Relaxed structures from a DFT study of NH2 adsorbed on Ir(211) precovered with 1.6 (MeCp) per nm²

They can include metastable forms and reference structures, such as a clean host or a free molecule. Learned potentials proposed many of the starting structures, and made any amorphous part.

A slab (C18H23Ir120N), relaxed in rev-vdW-DF2 with the first 60 atoms held:
162
Lattice="13.643 0 0 -2.7286 13.3674 0 0 0 25" pbc="T T F"
Ir 6.822 0 6
Ir -0.273 1.337 6
Ir 6.276 2.674 6
Ir -0.819 4.01 6
Ir 5.73 5.347 6
Ir -1.364 6.684 6
Ir 5.184 8.02 6
Ir -1.91 9.357 6
Ir 4.639 10.694 6
Ir -2.456 12.031 6
Ir 2.183 0.446 6.788
Ir 8.732 1.782 6.788
Ir 1.637 3.119 6.788
Ir 8.186 4.456 6.788
Ir 1.091 5.792 6.788
Ir 7.64 7.129 6.788
Ir 0.546 8.466 6.788
Ir 7.094 9.803 6.788
Ir 0 11.139 6.788
Ir 6.549 12.476 6.788
Ir 11.187 0.891 7.575
Ir 4.093 2.228 7.575
Ir 10.642 3.565 7.575
Ir 3.547 4.901 7.575
Ir 10.096 6.238 7.575
Ir 3.002 7.575 7.575
Ir 9.55 8.912 7.575
Ir 2.456 10.248 7.575
Ir 9.004 11.585 7.575
Ir 1.91 12.922 7.575
Ir 0 0 8.363
Ir 6.549 1.337 8.363
Ir -0.546 2.674 8.363
Ir 6.003 4.01 8.363
Ir -1.091 5.347 8.363
Ir 5.457 6.684 8.363
Ir -1.637 8.02 8.363
Ir 4.912 9.357 8.363
Ir -2.183 10.694 8.363
Ir 4.366 12.031 8.363
Ir 9.004 0.446 9.151
Ir 1.91 1.782 9.151
Ir 8.459 3.119 9.151
Ir 1.364 4.456 9.151
Ir 7.913 5.792 9.151
Ir 0.819 7.129 9.151
Ir 7.367 8.466 9.151
Ir 0.273 9.803 9.151
Ir 6.822 11.139 9.151
Ir -0.273 12.476 9.151
Ir 4.366 0.891 9.938
Ir 10.914 2.228 9.938
Ir 3.82 3.565 9.938
Ir 10.369 4.901 9.938
Ir 3.274 6.238 9.938
Ir 9.823 7.575 9.938
Ir 2.729 8.912 9.938
Ir 9.277 10.248 9.938
Ir 2.183 11.585 9.938
Ir 8.732 12.922 9.938
Ir 13.346 1.321 10.723
Ir 6.25 2.665 10.72
Ir 12.795 4.004 10.718
Ir 5.706 5.341 10.712
Ir 12.249 6.685 10.711
Ir 5.156 8.026 10.718
Ir 11.71 9.358 10.725
Ir 4.618 10.69 10.724
Ir 11.167 12.028 10.728
Ir 4.068 13.36 10.731
Ir 2.17 0.43 11.477
Ir 8.718 1.768 11.455
Ir 1.607 3.104 11.46
Ir 8.156 4.444 11.454
Ir 1.058 5.784 11.456
Ir 7.606 7.128 11.456
Ir 0.515 8.47 11.455
Ir 7.064 9.81 11.479
Ir -0.019 11.146 11.479
Ir 6.535 12.465 11.479
Ir 11.196 0.89 12.33
Ir 4.103 2.227 12.307
Ir 10.643 3.558 12.295
Ir 3.549 4.895 12.252
Ir 10.095 6.221 12.272
Ir 3.008 7.565 12.266
Ir 9.56 8.925 12.274
Ir 2.467 10.266 12.29
Ir 9.008 11.59 12.286
Ir 1.912 12.93 12.29
Ir 0.012 0 13.135
Ir 6.554 1.336 13.136
Ir 13.095 2.665 13.1
Ir 5.999 4.008 13.126
Ir 12.545 5.357 13.096
Ir 5.451 6.676 13.12
Ir 12.001 8.014 13.145
Ir 4.906 9.362 13.14
Ir -2.179 10.698 13.124
Ir 4.373 12.037 13.132
Ir 8.973 0.466 13.768
Ir 1.877 1.814 13.763
Ir 8.403 3.117 13.755
Ir 1.301 4.453 13.782
Ir 7.886 5.786 13.775
Ir 0.791 7.117 13.774
Ir 7.337 8.421 13.757
Ir 0.251 9.758 13.765
Ir 6.766 11.119 13.911
Ir -0.327 12.462 13.911
Ir 3.734 3.586 14.541
Ir 9.725 7.542 14.486
Ir 2.635 8.849 14.5
Ir 9.199 10.176 14.547
Ir 4.279 0.91 14.559
Ir 10.849 2.239 14.595
Ir 10.301 4.924 14.589
Ir 3.192 6.254 14.55
Ir 2.107 11.53 14.562
Ir 8.657 12.904 14.567
H 0.354 4.28 15.766
N 3.829 4.989 16.082
C 6.984 11.126 16.091
C -0.126 12.509 16.087
C 3.221 0.478 16.378
H 4.769 5.184 16.44
C 8.061 10.122 16.372
C 0.972 11.528 16.389
C 7.636 12.445 16.392
H 5.985 10.929 16.495
H -1.127 12.313 16.491
C 4.626 0.309 16.648
C 10.079 2.747 16.562
C 9.788 4.211 16.563
C 9.042 12.239 16.642
H 2.624 1.321 16.728
C 11.519 2.6 16.653
C 12.108 3.915 16.694
C 11.06 4.899 16.658
H 7.827 9.11 16.707
C 9.313 10.782 16.66
C 2.202 12.229 16.674
C -0.101 4.199 16.807
H 0.756 10.522 16.754
H 7.06 13.285 16.782
H 9.358 2.024 16.943
H 8.844 4.614 16.929
H 3.174 4.869 16.857
H 12.05 1.718 17.01
H 11.209 5.928 16.985
H 11.426 10.529 17.047
H 4.298 12.198 17.137
H 5.257 1.037 17.161
H 9.697 12.937 17.168
H 0.449 3.386 17.303
H 0.102 5.168 17.287
H 3.491 10.617 17.309
H 10.443 9.088 17.354
C 10.455 10.184 17.43
C 3.369 11.7 17.453
H 10.388 10.467 18.497
H 3.231 11.9 18.532

A slab (C18H23Ir120N), relaxed in rev-vdW-DF2 with the first 60 atoms held:
162
Lattice="13.643 0 0 -2.7286 13.3674 0 0 0 25" pbc="T T F"
Ir 6.822 0 6
Ir -0.273 1.337 6
Ir 6.276 2.674 6
Ir -0.819 4.01 6
Ir 5.73 5.347 6
Ir -1.364 6.684 6
Ir 5.184 8.02 6
Ir -1.91 9.357 6
Ir 4.639 10.694 6
Ir -2.456 12.031 6
Ir 2.183 0.446 6.788
Ir 8.732 1.782 6.788
Ir 1.637 3.119 6.788
Ir 8.186 4.456 6.788
Ir 1.091 5.792 6.788
Ir 7.64 7.129 6.788
Ir 0.546 8.466 6.788
Ir 7.094 9.803 6.788
Ir 0 11.139 6.788
Ir 6.549 12.476 6.788
Ir 11.187 0.891 7.575
Ir 4.093 2.228 7.575
Ir 10.642 3.565 7.575
Ir 3.547 4.901 7.575
Ir 10.096 6.238 7.575
Ir 3.002 7.575 7.575
Ir 9.55 8.912 7.575
Ir 2.456 10.248 7.575
Ir 9.004 11.585 7.575
Ir 1.91 12.922 7.575
Ir 0 0 8.363
Ir 6.549 1.337 8.363
Ir -0.546 2.674 8.363
Ir 6.003 4.01 8.363
Ir -1.091 5.347 8.363
Ir 5.457 6.684 8.363
Ir -1.637 8.02 8.363
Ir 4.912 9.357 8.363
Ir -2.183 10.694 8.363
Ir 4.366 12.031 8.363
Ir 9.004 0.446 9.151
Ir 1.91 1.782 9.151
Ir 8.459 3.119 9.151
Ir 1.364 4.456 9.151
Ir 7.913 5.792 9.151
Ir 0.819 7.129 9.151
Ir 7.367 8.466 9.151
Ir 0.273 9.803 9.151
Ir 6.822 11.139 9.151
Ir -0.273 12.476 9.151
Ir 4.366 0.891 9.938
Ir 10.914 2.228 9.938
Ir 3.82 3.565 9.938
Ir 10.369 4.901 9.938
Ir 3.274 6.238 9.938
Ir 9.823 7.575 9.938
Ir 2.729 8.912 9.938
Ir 9.277 10.248 9.938
Ir 2.183 11.585 9.938
Ir 8.732 12.922 9.938
Ir 6.8 0 10.717
Ir 13.344 1.337 10.732
Ir 6.254 2.664 10.725
Ir 12.807 4.002 10.722
Ir 5.701 5.344 10.725
Ir 12.255 6.671 10.724
Ir 5.157 8.011 10.718
Ir 11.701 9.358 10.716
Ir 4.615 10.695 10.718
Ir 11.159 12.026 10.718
Ir 7.622 7.12 11.45
Ir 2.156 0.447 11.453
Ir 8.708 1.771 11.482
Ir 1.617 3.125 11.481
Ir 8.169 4.444 11.455
Ir 1.073 5.775 11.48
Ir 0.516 8.452 11.46
Ir 7.063 9.801 11.459
Ir -0.034 11.133 11.451
Ir 6.516 12.483 11.482
Ir 11.186 0.901 12.283
Ir 4.104 2.244 12.286
Ir 10.651 3.568 12.321
Ir 3.544 4.91 12.285
Ir 10.103 6.232 12.274
Ir 3.012 7.574 12.305
Ir 9.551 8.878 12.293
Ir 2.459 10.241 12.256
Ir 9.005 11.603 12.278
Ir 1.916 12.915 12.267
Ir 6.543 1.34 13.137
Ir -0.54 2.672 13.134
Ir 6.006 4.021 13.132
Ir -1.083 5.342 13.109
Ir 5.462 6.69 13.137
Ir -1.638 8.027 13.099
Ir 4.903 9.35 13.116
Ir 4.355 12.033 13.124
Ir -2.726 13.362 13.128
Ir 11.453 10.699 13.153
Ir 1.891 1.74 13.764
Ir 8.416 3.143 13.764
Ir 7.86 5.798 13.754
Ir 0.788 7.161 13.761
Ir 7.338 8.461 13.774
Ir 0.214 9.802 13.771
Ir 6.788 11.102 13.762
Ir -0.304 12.458 13.775
Ir 8.947 0.419 13.906
Ir 1.312 4.436 13.921
Ir 4.274 0.824 14.5
Ir 3.753 3.509 14.547
Ir 2.637 8.93 14.542
Ir 9.172 10.235 14.485
Ir 10.816 2.223 14.554
Ir 10.303 4.929 14.564
Ir 3.187 6.256 14.558
Ir 2.1 11.6 14.556
Ir 8.658 12.87 14.555
Ir 9.776 7.618 14.651
C 9.156 0.431 16.089
C 1.552 4.46 16.104
N 2.747 10.334 16.081
H -1.308 7.588 16.183
C 11.361 7.108 16.281
C 9.726 1.788 16.363
C 2.664 3.492 16.393
C 11.176 5.642 16.372
C 2.16 5.803 16.39
H 3.69 10.521 16.435
C 7.565 12.863 16.395
H 8.162 0.197 16.493
H 0.561 4.239 16.522
C 11.135 1.681 16.642
C 9.756 5.429 16.59
C 3.572 5.649 16.638
C 9.137 6.785 16.64
C 11.499 0.247 16.664
H 9.087 2.608 16.689
C 3.895 4.205 16.654
H 11.977 4.987 16.719
C 10.174 7.787 16.74
H 2.465 2.484 16.762
H 1.562 6.639 16.754
H 7.388 11.856 16.778
H 8.101 6.956 16.931
H 2.093 10.216 16.856
H -0.017 0.244 16.996
H 6.023 4.116 16.971
H 10.882 9.795 17.028
H 4.202 6.383 17.144
H 11.729 2.427 17.177
H 9.328 4.597 17.152
H 5.174 2.584 17.28
H 9.128 9.582 17.314
H 10.111 12.051 17.306
C 5.099 3.676 17.379
C 10.119 9.113 17.432
C 9.989 13.137 17.398
H 12.643 0.029 18.47
H 5.043 3.933 18.453
H 10.307 8.983 18.514

A slab (C18H23Ir120N), relaxed in rev-vdW-DF2 with the first 60 atoms held:
162
Lattice="13.643 0 0 -2.7286 13.3674 0 0 0 25" pbc="T T F"
Ir 6.822 0 6
Ir -0.273 1.337 6
Ir 6.276 2.674 6
Ir -0.819 4.01 6
Ir 5.73 5.347 6
Ir -1.364 6.684 6
Ir 5.184 8.02 6
Ir -1.91 9.357 6
Ir 4.639 10.694 6
Ir -2.456 12.031 6
Ir 2.183 0.446 6.788
Ir 8.732 1.782 6.788
Ir 1.637 3.119 6.788
Ir 8.186 4.456 6.788
Ir 1.091 5.792 6.788
Ir 7.64 7.129 6.788
Ir 0.546 8.466 6.788
Ir 7.094 9.803 6.788
Ir 0 11.139 6.788
Ir 6.549 12.476 6.788
Ir 11.187 0.891 7.575
Ir 4.093 2.228 7.575
Ir 10.642 3.565 7.575
Ir 3.547 4.901 7.575
Ir 10.096 6.238 7.575
Ir 3.002 7.575 7.575
Ir 9.55 8.912 7.575
Ir 2.456 10.248 7.575
Ir 9.004 11.585 7.575
Ir 1.91 12.922 7.575
Ir 0 0 8.363
Ir 6.549 1.337 8.363
Ir -0.546 2.674 8.363
Ir 6.003 4.01 8.363
Ir -1.091 5.347 8.363
Ir 5.457 6.684 8.363
Ir -1.637 8.02 8.363
Ir 4.912 9.357 8.363
Ir -2.183 10.694 8.363
Ir 4.366 12.031 8.363
Ir 9.004 0.446 9.151
Ir 1.91 1.782 9.151
Ir 8.459 3.119 9.151
Ir 1.364 4.456 9.151
Ir 7.913 5.792 9.151
Ir 0.819 7.129 9.151
Ir 7.367 8.466 9.151
Ir 0.273 9.803 9.151
Ir 6.822 11.139 9.151
Ir -0.273 12.476 9.151
Ir 4.366 0.891 9.938
Ir 10.914 2.228 9.938
Ir 3.82 3.565 9.938
Ir 10.369 4.901 9.938
Ir 3.274 6.238 9.938
Ir 9.823 7.575 9.938
Ir 2.729 8.912 9.938
Ir 9.277 10.248 9.938
Ir 2.183 11.585 9.938
Ir 8.732 12.922 9.938
Ir 13.348 1.332 10.728
Ir 6.25 2.665 10.732
Ir 12.801 3.998 10.726
Ir 5.703 5.336 10.716
Ir 12.255 6.679 10.714
Ir 5.155 8.012 10.719
Ir 11.706 9.355 10.711
Ir 4.611 10.701 10.717
Ir 11.161 12.031 10.723
Ir 4.075 13.365 10.723
Ir 2.162 0.453 11.474
Ir 8.716 1.768 11.479
Ir 1.623 3.106 11.479
Ir 8.168 4.439 11.453
Ir 1.066 5.778 11.458
Ir 7.606 7.121 11.455
Ir 0.516 8.457 11.453
Ir 7.061 9.802 11.457
Ir -0.031 11.141 11.455
Ir 6.522 12.483 11.481
Ir 11.19 0.899 12.29
Ir 4.094 2.234 12.286
Ir 10.657 3.559 12.315
Ir 3.55 4.903 12.321
Ir 10.094 6.228 12.256
Ir 3.002 7.572 12.292
Ir 9.555 8.902 12.261
Ir 2.46 10.232 12.277
Ir 9.014 11.596 12.282
Ir 1.922 12.941 12.28
Ir 0.003 0.004 13.126
Ir 6.555 1.342 13.131
Ir -0.534 2.673 13.132
Ir 6.008 4.013 13.141
Ir 12.547 5.344 13.127
Ir 5.456 6.673 13.106
Ir 11.995 8.025 13.125
Ir 4.907 9.358 13.093
Ir 11.455 10.69 13.135
Ir 4.359 12.033 13.144
Ir 8.426 3.151 13.766
Ir 1.329 4.48 13.765
Ir 7.857 5.786 13.772
Ir 0.759 7.131 13.753
Ir 7.337 8.448 13.782
Ir 0.243 9.797 13.772
Ir 6.801 11.095 13.761
Ir -0.302 12.436 13.76
Ir 8.951 0.428 13.908
Ir 1.852 1.764 13.912
Ir 10.285 4.92 14.545
Ir 9.192 10.183 14.494
Ir 2.079 11.557 14.491
Ir 4.286 0.826 14.56
Ir 10.831 2.238 14.569
Ir 3.74 3.556 14.556
Ir 3.199 6.253 14.592
Ir 9.743 7.584 14.551
Ir 2.66 8.936 14.587
Ir 8.657 12.858 14.55
H 6.347 8.3 15.815
C 9.164 0.444 16.088
C 2.057 1.802 16.087
N 10.405 6.329 16.079
C 3.141 0.806 16.384
C 9.8 1.769 16.393
C 2.697 3.129 16.376
H 11.349 6.526 16.422
C 7.52 12.817 16.375
H 8.164 0.239 16.487
H 1.055 1.621 16.494
C 4.101 2.937 16.638
C 2.411 6.763 16.552
C 2.121 8.227 16.555
C 11.492 0.124 16.666
C 4.383 1.485 16.669
C 11.206 1.578 16.651
H 2.109 3.968 16.748
C 3.849 6.613 16.656
C 4.44 7.928 16.704
C 3.394 8.913 16.665
H 7.294 11.806 16.72
H 0.183 13.165 16.736
H 9.218 2.613 16.765
C 5.874 8.207 16.84
H 1.685 6.041 16.927
H 9.76 6.208 16.863
H 1.174 8.633 16.913
H 4.376 5.732 17.019
H 3.54 9.94 16.998
H 10.877 13.257 17.056
H 6.472 1.439 17.167
H 11.847 2.295 17.168
H 4.752 3.641 17.16
H 6.415 7.39 17.336
H 6.07 9.166 17.34
H 2.927 13.227 17.3
H 9.908 11.805 17.358
C 9.909 12.901 17.436
C 5.536 0.94 17.459
H 5.379 1.123 18.538
H 9.839 13.181 18.503

A slab (C18H23Ir120N), relaxed in rev-vdW-DF2 with the first 60 atoms held:
162
Lattice="13.643 0 0 -2.7286 13.3674 0 0 0 25" pbc="T T F"
Ir 6.822 0 6
Ir -0.273 1.337 6
Ir 6.276 2.674 6
Ir -0.819 4.01 6
Ir 5.73 5.347 6
Ir -1.364 6.684 6
Ir 5.184 8.02 6
Ir -1.91 9.357 6
Ir 4.639 10.694 6
Ir -2.456 12.031 6
Ir 2.183 0.446 6.788
Ir 8.732 1.782 6.788
Ir 1.637 3.119 6.788
Ir 8.186 4.456 6.788
Ir 1.091 5.792 6.788
Ir 7.64 7.129 6.788
Ir 0.546 8.466 6.788
Ir 7.094 9.803 6.788
Ir 0 11.139 6.788
Ir 6.549 12.476 6.788
Ir 11.187 0.891 7.575
Ir 4.093 2.228 7.575
Ir 10.642 3.565 7.575
Ir 3.547 4.901 7.575
Ir 10.096 6.238 7.575
Ir 3.002 7.575 7.575
Ir 9.55 8.912 7.575
Ir 2.456 10.248 7.575
Ir 9.004 11.585 7.575
Ir 1.91 12.922 7.575
Ir 0 0 8.363
Ir 6.549 1.337 8.363
Ir -0.546 2.674 8.363
Ir 6.003 4.01 8.363
Ir -1.091 5.347 8.363
Ir 5.457 6.684 8.363
Ir -1.637 8.02 8.363
Ir 4.912 9.357 8.363
Ir -2.183 10.694 8.363
Ir 4.366 12.031 8.363
Ir 9.004 0.446 9.151
Ir 1.91 1.782 9.151
Ir 8.459 3.119 9.151
Ir 1.364 4.456 9.151
Ir 7.913 5.792 9.151
Ir 0.819 7.129 9.151
Ir 7.367 8.466 9.151
Ir 0.273 9.803 9.151
Ir 6.822 11.139 9.151
Ir -0.273 12.476 9.151
Ir 4.366 0.891 9.938
Ir 10.914 2.228 9.938
Ir 3.82 3.565 9.938
Ir 10.369 4.901 9.938
Ir 3.274 6.238 9.938
Ir 9.823 7.575 9.938
Ir 2.729 8.912 9.938
Ir 9.277 10.248 9.938
Ir 2.183 11.585 9.938
Ir 8.732 12.922 9.938
Ir 13.347 1.326 10.722
Ir 6.257 2.668 10.724
Ir 12.794 4.007 10.723
Ir 5.704 5.33 10.723
Ir 12.252 6.675 10.721
Ir 5.156 8.018 10.714
Ir 11.711 9.356 10.72
Ir 4.61 10.691 10.718
Ir 11.165 12.03 10.717
Ir 4.065 13.366 10.734
Ir 1.617 3.11 11.448
Ir 1.07 5.788 11.449
Ir 7.065 9.798 11.448
Ir 2.156 0.429 11.478
Ir 8.707 1.786 11.48
Ir 8.161 4.437 11.481
Ir 7.614 7.115 11.459
Ir 0.517 8.469 11.459
Ir -0.029 11.142 11.485
Ir 6.522 12.479 11.452
Ir 11.197 0.906 12.284
Ir 4.11 2.21 12.283
Ir 10.637 3.57 12.289
Ir 3.541 4.931 12.297
Ir 10.11 6.23 12.311
Ir 3 7.577 12.273
Ir 9.557 8.902 12.254
Ir 2.46 10.25 12.317
Ir 9.011 11.574 12.267
Ir 1.911 12.913 12.285
Ir 13.636 0 13.136
Ir 6.55 1.332 13.133
Ir 13.093 2.68 13.12
Ir 6.003 4.003 13.146
Ir -1.087 5.336 13.14
Ir 5.462 6.684 13.095
Ir -1.635 8.007 13.129
Ir 4.914 9.363 13.112
Ir 11.451 10.696 13.12
Ir 4.371 12.024 13.136
Ir 0.769 7.106 13.75
Ir 8.988 0.4 13.762
Ir 1.864 1.808 13.752
Ir 1.342 4.447 13.77
Ir 7.88 5.823 13.76
Ir 7.317 8.464 13.767
Ir 0.243 9.768 13.768
Ir 6.796 11.119 13.773
Ir 8.405 3.099 13.912
Ir -0.335 12.473 13.906
Ir 10.849 2.167 14.55
Ir 3.72 3.539 14.494
Ir 9.742 7.595 14.54
Ir 8.643 12.853 14.499
Ir 4.26 0.917 14.575
Ir 10.265 4.914 14.58
Ir 3.241 6.186 14.638
Ir 2.679 8.859 14.56
Ir 9.197 10.262 14.556
Ir 2.095 11.556 14.555
C 8.628 3.099 16.094
N 9.869 9.006 16.075
C -0.141 12.525 16.087
H 5.582 7.135 16.169
C 4.502 7.223 16.266
C 3.797 8.525 16.349
C 3.21 0.493 16.419
C 9.728 2.119 16.379
C 9.227 4.444 16.426
H 10.816 9.2 16.413
C 0.941 11.528 16.366
H 1.443 1.741 16.535
H 7.628 2.882 16.494
H -1.145 12.327 16.488
C 10.952 2.832 16.648
H 7.445 5.659 16.555
H 0.173 6.38 16.61
C 2.402 8.209 16.598
C 2.178 12.215 16.648
C 4.621 0.293 16.66
H 9.52 1.105 16.724
C 10.644 4.272 16.658
C 3.632 6.179 16.738
C 2.298 6.721 16.685
H 4.314 9.432 16.666
H 0.701 10.52 16.703
H 9.227 8.897 16.863
H 1.129 4.941 17.026
C 2.38 1.556 17.086
H 11.827 2.412 17.145
H 3.928 5.211 17.141
C 8.374 5.469 17.119
H 5.258 1.01 17.183
H 2.926 2.51 17.156
H 11.268 4.998 17.184
C 1.06 6.03 17.161
H 8.903 6.425 17.236
H 1.714 8.833 17.172
H 3.037 11.784 17.164
H 2.117 1.225 18.109
H 8.095 5.092 18.121
H 0.905 6.245 18.235
